Computed values

At the HSE06 hybrid DFT level, CdZnPb2Bi4 in I-4, no. 82 shows a mean atomic volume of 37.9 Å^3/atom.
According to PET-OMAD-S (machine-learned potential), InAl2GaAs2Sb2 in Pm, no. 6 (-0.75% biaxial strain parallel to (010)) has a mean atomic volume of 26.8 Å^3/atom.
At the r2SCAN meta-GGA level, Ga3AlN4 in I-42m (-4.5% uniaxial strain along [001]) shows a mean atomic volume of 11.0 Å^3/atom.
According to MS1, W3Co in Pm-3n, no. 223 has a mean atomic volume of 14.6 Å^3/atom.
According to r2SCAN meta-GGA, CsAgCaH4 in I4mm, no. 107 has a mean atomic volume of 20.3 Å^3/atom.
According to r²SCAN+D3(BJ)+SOC, SnSTe in I212121, no. 24 (-2% strain applied along the [100] axis) has a mean atomic volume of 33.3 Å^3/atom.
According to DFT-LDA, WSSe in R3m, no. 160 (under 6 GPa pressure) has a mean atomic volume of 16.7 Å^3/atom.
According to HSE06 hybrid DFT, Zr3C2 in R-3c, no. 167 has a mean atomic volume of 15.3 Å^3/atom.
According to MS1, Mg2HfZr7Zn2 in I4mm, no. 107 (+3% strain applied along the [001] axis) has a mean atomic volume of 21.8 Å^3/atom.
At the r²SCAN+SOC level, ScHf3Ti2 in Amm2 shows a mean atomic volume of 20.8 Å^3/atom.
At the MS0 level, BaMgSn in P4/nmm, no. 129 shows a mean atomic volume of 33.1 Å^3/atom.
At the TM level, CsRbV2As4 in F-43m, no. 216 shows a mean atomic volume of 35.9 Å^3/atom.